First-principles data

Task: estimate the PBEsol result for Cu at the coincidence-site interface formed by Rh(111) and wurtzite-type AlN(000-1) with N termination (one solute atom per 0.75 nm², with AlN strained -0.1% and -0.1% to fit a 4:3 surface-cell match at 30° rotation) (remark: the same calculation in r2SCAN missed its lab check; an idealized interface, with no sites tried inside the AlN).
Answer: change in ideal work of separation per segregant atom, Rice-Wang thermodynamic model, segregant on the Rh fracture surface (negative if embrittling) 0.13 eV

Q: What does HSE06-D3(BJ) give for the band of the bend of OH bonded to Al (2 modes per cell) at the reacting site after the step O-H* + HfCl4 → O-HfCl3* + HCl on AlN(10-10) passivated with one OH group on every outermost Al and one H atom on every outermost N (cell area 0.9 nm²) (remark: the product may have lower forms)?
A: The intensity-weighted mean harmonic frequency is 705 cm^-1.

Q: What does ωB97X-D3(BJ) give for the gas-phase protolysis Ru(CH3)Cp(CO)2 + HCOOH → Ru(HCOO)(CH3)(CO)2 + CpH?
A: The d(Ru-C) for the reacting bond of reactant 1 is 2.25 Å, the Mayer bond order in reactant 1 of the Ru–C bond involved in the reaction is 1.84, the Hirshfeld charge of Ru in the first reactant is 0.33 e, the r(H-O) for the reacting bond of reactant 2 is 0.97 Å and the BO_Mayer(H–O) of the reacting bond in reactant 2 is 0.95.

Task: estimate the LAK on r2SCAN geometries result for an H atom (of a hydroxyl; nearest O at 0.997 and 1.75 Å; its O has Ga at 1.91 Å (which has 4 O), In at 2.29 Å (6 O), In at 2.52 Å (4 O)) at interstitial H (charge -1; as a hydroxyl; nearest metals Ga at 2.3 Å, Ga at 2.3 Å, Ga at 2.7 Å, In at 2.8 Å and In at 2.9 Å) in amorphous 2:3:1 indium-gallium-zinc oxide (remark: such values missed their lab check, which had only other elements; a learned potential made the glass; metals trap two of the electrons, and in HSE06 such forms are almost never as stable as charge +1).
Answer: nuclear quadrupole coupling constant C_Q of ²H 0.199 MHz and quadrupole asymmetry parameter η 0.10